formula	symmetry	theory	Ag 4d PDOS at E_F (states/eV/Ag atom)	S 3p PDOS at E_F (states/eV/S atom)	F 2p PDOS at E_F (states/eV/F atom)
orthorhombic Ag2SF	Imma	r²SCAN	0.26	0.81	0.079